First-principles data

## L10 IrMn, biaxially strained by +2.4% in the (110) plane
SCAN results
N(E) within ~0.4 eV of EF: 1.116 states/eV per atom
largest local spin magnetic moment μ_spin: 3.355 μB